{"formula": "Co2 Si6 Zr1", "sg": "#164", "xc": "PET-OMat-S (machine-learned potential)", "VRH shear modulus G [GPa]": 61.05, "isotropic Young's modulus in the Voigt–Reuss–Hill (VRH) scheme [GPa]": 159.4, "single-crystal elastic constant C11 [GPa]": 207.7, "single-crystal elastic constant C12 [GPa]": 115.1, "single-crystal elastic constant C13 [GPa]": 83.81, "single-crystal elastic constant C33 [GPa]": 250.8}